Q: What does HSE06@PBE give for Zn3SeTe2 in I-4m2?
A: The computed smallest direct gap is 1.984 eV.

Task: estimate the DFT-HSE06 result for HgMgSe2 in R3m.
Answer: computed smallest direct gap 1.117 eV